Calculated properties

HSE06+D3(BJ) predicts that a sheet of W2Mo3S4Se6 [Cm] (1 layer) (remark: doubtful: it includes the strain energy of another functional's geometry) has a formation enthalpy of -0.68 eV per atom.